Q: What does r2SCAN + spin-orbit coupling give for n-type carriers in SrSn2F6 (C2/c)?
A: The Seebeck coefficient at 900 K (doping 1e+18 per cm³) is -739 μV/K, the Seebeck coefficient at 900 K (doping 1e+19 per cm³) is -541 μV/K, the Seebeck coefficient at 900 K (doping 1e+20 per cm³) is -343 μV/K and the Seebeck coefficient at 900 K (doping 1e+21 per cm³) is -148 μV/K.

Task: estimate the r2SCAN + spin-orbit coupling result for electrons in alpha-cristobalite SiO2 (P41212).
Answer: Seebeck coefficient at 900 K (doping 1e+18 per cm³) -556 μV/K, Seebeck coefficient at 900 K (doping 1e+19 per cm³) -359 μV/K and Seebeck coefficient at 900 K (doping 1e+20 per cm³) -174 μV/K

Task: estimate the HSE06 + spin-orbit coupling result for free holes in BiCuSCl2 (Cmcm).
Answer: Seebeck coefficient at 900 K (doping 1e+18 per cm³) 714 μV/K, Seebeck coefficient at 900 K (doping 1e+19 per cm³) 582 μV/K, Seebeck coefficient at 900 K (doping 1e+20 per cm³) 385 μV/K and Seebeck coefficient at 900 K (doping 1e+21 per cm³) 190 μV/K

Q: What does r2SCAN + spin-orbit coupling give for electrons in Cu2MgSiSeS3 (Cm)?
A: The Seebeck coefficient at 900 K (doping 1e+18 per cm³) is -512 μV/K, the Seebeck coefficient at 900 K (doping 1e+19 per cm³) is -321 μV/K, the Seebeck coefficient at 900 K (doping 1e+20 per cm³) is -183 μV/K and the Seebeck coefficient at 900 K (doping 1e+21 per cm³) is -134 μV/K.

Q: What does HSE06 + spin-orbit coupling give for free holes in potassium difluorophosphate (KPO2F2) (Pnma) (remark: The holes are so heavy that they may hop rather than move in bands, which the calculation assumes)?
A: The Seebeck coefficient at 900 K (doping 1e+18 per cm³) is 826 μV/K, the Seebeck coefficient at 900 K (doping 1e+19 per cm³) is 628 μV/K, the Seebeck coefficient at 900 K (doping 1e+20 per cm³) is 429 μV/K and the Seebeck coefficient at 900 K (doping 1e+21 per cm³) is 228 μV/K.

Q: What does HSE06 + spin-orbit coupling give for free holes in In2P2O7 (P21/c) (remark: The holes are so heavy that they may hop rather than move in bands, which the calculation assumes)?
A: The Seebeck coefficient at 900 K (doping 1e+18 per cm³) is 801 μV/K, the Seebeck coefficient at 900 K (doping 1e+19 per cm³) is 603 μV/K, the Seebeck coefficient at 900 K (doping 1e+20 per cm³) is 404 μV/K and the Seebeck coefficient at 900 K (doping 1e+21 per cm³) is 207 μV/K.

Q: What does HSE06 + spin-orbit coupling give for holes in Cs2PdI2Br4 (I4/mmm)?
A: The Seebeck coefficient at 900 K (doping 1e+18 per cm³) is 359 μV/K, the Seebeck coefficient at 900 K (doping 1e+19 per cm³) is 514 μV/K, the Seebeck coefficient at 900 K (doping 1e+20 per cm³) is 324 μV/K and the Seebeck coefficient at 900 K (doping 1e+21 per cm³) is 147 μV/K.

Task: estimate the HSE06 + spin-orbit coupling result for n-type carriers in CaB2S4 (Cccm).
Answer: Seebeck coefficient at 900 K (doping 1e+18 per cm³) -568 μV/K, Seebeck coefficient at 900 K (doping 1e+19 per cm³) -371 μV/K and Seebeck coefficient at 900 K (doping 1e+20 per cm³) -184 μV/K

Task: estimate the r2SCAN + spin-orbit coupling result for free holes in ZnInGaSe3S (P1).
Answer: Seebeck coefficient at 900 K (doping 1e+18 per cm³) 736 μV/K, Seebeck coefficient at 900 K (doping 1e+19 per cm³) 539 μV/K, Seebeck coefficient at 900 K (doping 1e+20 per cm³) 344 μV/K and Seebeck coefficient at 900 K (doping 1e+21 per cm³) 169 μV/K

Task: estimate the r2SCAN + spin-orbit coupling result for free holes in NbSbF10 (P-1) (remark: The holes are so heavy that they may hop rather than move in bands, which the calculation assumes).
Answer: Seebeck coefficient at 900 K (doping 1e+18 per cm³) 894 μV/K, Seebeck coefficient at 900 K (doping 1e+19 per cm³) 696 μV/K, Seebeck coefficient at 900 K (doping 1e+20 per cm³) 498 μV/K and Seebeck coefficient at 900 K (doping 1e+21 per cm³) 301 μV/K

Task: estimate the r2SCAN + spin-orbit coupling result for n-type carriers in Ca2Ir2Si (C2/c) (remark: The undoped crystal's own electrons and holes change the coefficient by 10 μV/K or more up to 10²¹ per cm³ at 300 K, up to 10²¹ at 600 K and up to 10²¹ at 900 K, and the second set's often at heavier doping and lower temperature too. Those values hang on the overlap, and on giving electrons and holes the same relaxation time. HSE06 gives these bands no gap).
Answer: Seebeck coefficient at 900 K (doping 1e+18 per cm³) -20 μV/K, Seebeck coefficient at 900 K (doping 1e+19 per cm³) -20 μV/K, Seebeck coefficient at 900 K (doping 1e+20 per cm³) -19 μV/K and Seebeck coefficient at 900 K (doping 1e+21 per cm³) -17 μV/K

Q: What does r2SCAN + spin-orbit coupling give for free holes in K2Mg(CO3)2·4H2O (P21/c) (remark: The holes are so heavy that they may hop rather than move in bands, which the calculation assumes)?
A: The Seebeck coefficient at 900 K (doping 1e+18 per cm³) is 856 μV/K, the Seebeck coefficient at 900 K (doping 1e+19 per cm³) is 658 μV/K, the Seebeck coefficient at 900 K (doping 1e+20 per cm³) is 459 μV/K and the Seebeck coefficient at 900 K (doping 1e+21 per cm³) is 257 μV/K.

Task: estimate the r2SCAN + spin-orbit coupling result for n-type carriers in Ag2GaBS4 (I-4).
Answer: Seebeck coefficient at 900 K (doping 1e+18 per cm³) -451 μV/K, Seebeck coefficient at 900 K (doping 1e+19 per cm³) -258 μV/K and Seebeck coefficient at 900 K (doping 1e+20 per cm³) -109 μV/K

Q: What does HSE06 + spin-orbit coupling give for free holes in SrAu2GeSe4 (I222)?
A: The Seebeck coefficient at 900 K (doping 1e+18 per cm³) is 550 μV/K, the Seebeck coefficient at 900 K (doping 1e+19 per cm³) is 356 μV/K and the Seebeck coefficient at 900 K (doping 1e+20 per cm³) is 170 μV/K.

Task: estimate the HSE06 hybrid DFT result for n-type carriers in tetragonal double perovskite barium holmium tantalate.
Answer: Seebeck coefficient at 900 K (doping 1e+18 per cm³) -742 μV/K, Seebeck coefficient at 900 K (doping 1e+19 per cm³) -543 μV/K, Seebeck coefficient at 900 K (doping 1e+20 per cm³) -347 μV/K and Seebeck coefficient at 900 K (doping 1e+21 per cm³) -160 μV/K

Q: What does r2SCAN + spin-orbit coupling give for electrons in NbOF3 (Cmcm)?
A: The Seebeck coefficient at 900 K (doping 1e+18 per cm³) is -678 μV/K, the Seebeck coefficient at 900 K (doping 1e+19 per cm³) is -479 μV/K, the Seebeck coefficient at 900 K (doping 1e+20 per cm³) is -281 μV/K and the Seebeck coefficient at 900 K (doping 1e+21 per cm³) is -93 μV/K.

Q: What does HSE06 + spin-orbit coupling give for n-type carriers in LiLaGe2 (Pnma)?
A: The Seebeck coefficient at 900 K (doping 1e+18 per cm³) is 0 μV/K, the Seebeck coefficient at 900 K (doping 1e+19 per cm³) is 0 μV/K, the Seebeck coefficient at 900 K (doping 1e+20 per cm³) is 0 μV/K and the Seebeck coefficient at 900 K (doping 1e+21 per cm³) is -14 μV/K.

Q: What does r2SCAN + spin-orbit coupling give for n-type carriers in ammonium dihydrogen phosphate (NH6PO4) (I-42d)?
A: The Seebeck coefficient at 900 K (doping 1e+18 per cm³) is -551 μV/K, the Seebeck coefficient at 900 K (doping 1e+19 per cm³) is -354 μV/K and the Seebeck coefficient at 900 K (doping 1e+20 per cm³) is -169 μV/K.

Q: What does r2SCAN + spin-orbit coupling give for n-type carriers in copper zinc silicon sulfide (Cu2ZnSiS4) (Pmn21)?
A: The Seebeck coefficient at 900 K (doping 1e+18 per cm³) is -549 μV/K, the Seebeck coefficient at 900 K (doping 1e+19 per cm³) is -358 μV/K, the Seebeck coefficient at 900 K (doping 1e+20 per cm³) is -212 μV/K and the Seebeck coefficient at 900 K (doping 1e+21 per cm³) is -119 μV/K.

Q: What does r2SCAN + spin-orbit coupling give for n-type carriers in Sr3Ga4O9 (P-1)?
A: The Seebeck coefficient at 900 K (doping 1e+18 per cm³) is -515 μV/K, the Seebeck coefficient at 900 K (doping 1e+19 per cm³) is -319 μV/K and the Seebeck coefficient at 900 K (doping 1e+20 per cm³) is -141 μV/K.

Q: What does r2SCAN + spin-orbit coupling give for n-type carriers in cubic lutetium oxide?
A: The Seebeck coefficient at 900 K (doping 1e+18 per cm³) is -534 μV/K, the Seebeck coefficient at 900 K (doping 1e+19 per cm³) is -337 μV/K and the Seebeck coefficient at 900 K (doping 1e+20 per cm³) is -156 μV/K.

Task: estimate the HSE06 + spin-orbit coupling result for n-type carriers in zinc disulfate (ZnS2O7) (P-1).
Answer: Seebeck coefficient at 900 K (doping 1e+18 per cm³) -559 μV/K, Seebeck coefficient at 900 K (doping 1e+19 per cm³) -362 μV/K and Seebeck coefficient at 900 K (doping 1e+20 per cm³) -176 μV/K

Task: estimate the r2SCAN + spin-orbit coupling result for electrons in titanite-type CaGe2O5 (C2/c).
Answer: Seebeck coefficient at 900 K (doping 1e+18 per cm³) -506 μV/K, Seebeck coefficient at 900 K (doping 1e+19 per cm³) -310 μV/K and Seebeck coefficient at 900 K (doping 1e+20 per cm³) -134 μV/K

Q: What does r2SCAN + spin-orbit coupling give for n-type carriers in MgBe2Se3 (Cc)?
A: The Seebeck coefficient at 900 K (doping 1e+18 per cm³) is -561 μV/K, the Seebeck coefficient at 900 K (doping 1e+19 per cm³) is -366 μV/K, the Seebeck coefficient at 900 K (doping 1e+20 per cm³) is -198 μV/K and the Seebeck coefficient at 900 K (doping 1e+21 per cm³) is -72 μV/K.

Task: estimate the HSE06 + spin-orbit coupling result for free holes in aluminum vanadate (AlVO4) (C2/m).
Answer: Seebeck coefficient at 900 K (doping 1e+18 per cm³) 870 μV/K, Seebeck coefficient at 900 K (doping 1e+19 per cm³) 672 μV/K, Seebeck coefficient at 900 K (doping 1e+20 per cm³) 474 μV/K and Seebeck coefficient at 900 K (doping 1e+21 per cm³) 276 μV/K

Q: What does HSE06 + spin-orbit coupling give for free holes in Ca3W2N6 (I4/mmm)?
A: The Seebeck coefficient at 900 K (doping 1e+18 per cm³) is -3 μV/K, the Seebeck coefficient at 900 K (doping 1e+19 per cm³) is -3 μV/K, the Seebeck coefficient at 900 K (doping 1e+20 per cm³) is -2 μV/K and the Seebeck coefficient at 900 K (doping 1e+21 per cm³) is 7 μV/K.

Task: estimate the HSE06 + spin-orbit coupling result for free holes in BaGa2B2O7 (Cmcm).
Answer: Seebeck coefficient at 900 K (doping 1e+18 per cm³) 831 μV/K, Seebeck coefficient at 900 K (doping 1e+19 per cm³) 633 μV/K, Seebeck coefficient at 900 K (doping 1e+20 per cm³) 434 μV/K and Seebeck coefficient at 900 K (doping 1e+21 per cm³) 237 μV/K

Q: What does r2SCAN + spin-orbit coupling give for holes in Ba2GeSe2S2 (P21/m)?
A: The Seebeck coefficient at 900 K (doping 1e+18 per cm³) is 666 μV/K, the Seebeck coefficient at 900 K (doping 1e+19 per cm³) is 468 μV/K, the Seebeck coefficient at 900 K (doping 1e+20 per cm³) is 273 μV/K and the Seebeck coefficient at 900 K (doping 1e+21 per cm³) is 103 μV/K.

Task: estimate the r2SCAN + spin-orbit coupling result for free holes in Cu2InGaO4 (P-3m1) (remark: The undoped crystal's own electrons and holes change the coefficient by 10 μV/K or more up to 10¹⁸ per cm³ at 600 K and up to 10¹⁹ at 900 K, and the second set's often at heavier doping and lower temperature too. Those values, of which some even have their sign reversed, hang on the gap, and on giving electrons and holes the same relaxation time. r2SCAN usually makes a gap too narrow. HSE06 gives these bands a gap of 1.86 eV).
Answer: Seebeck coefficient at 900 K (doping 1e+18 per cm³) -188 μV/K, Seebeck coefficient at 900 K (doping 1e+19 per cm³) 406 μV/K, Seebeck coefficient at 900 K (doping 1e+20 per cm³) 484 μV/K and Seebeck coefficient at 900 K (doping 1e+21 per cm³) 287 μV/K

Task: estimate the r2SCAN + spin-orbit coupling result for free holes in In3VO7 (Cmcm).
Answer: Seebeck coefficient at 900 K (doping 1e+18 per cm³) 831 μV/K, Seebeck coefficient at 900 K (doping 1e+19 per cm³) 634 μV/K, Seebeck coefficient at 900 K (doping 1e+20 per cm³) 436 μV/K and Seebeck coefficient at 900 K (doping 1e+21 per cm³) 241 μV/K

Task: estimate the HSE06 + spin-orbit coupling result for free holes in strontium disulfide (SrS2) (I4/mcm).
Answer: Seebeck coefficient at 900 K (doping 1e+18 per cm³) 599 μV/K, Seebeck coefficient at 900 K (doping 1e+19 per cm³) 402 μV/K, Seebeck coefficient at 900 K (doping 1e+20 per cm³) 214 μV/K and Seebeck coefficient at 900 K (doping 1e+21 per cm³) 83 μV/K

Q: What does HSE06 + spin-orbit coupling give for electrons in MgCd3O4 (Cmmm)?
A: The Seebeck coefficient at 900 K (doping 1e+18 per cm³) is -438 μV/K, the Seebeck coefficient at 900 K (doping 1e+19 per cm³) is -245 μV/K and the Seebeck coefficient at 900 K (doping 1e+20 per cm³) is -90 μV/K.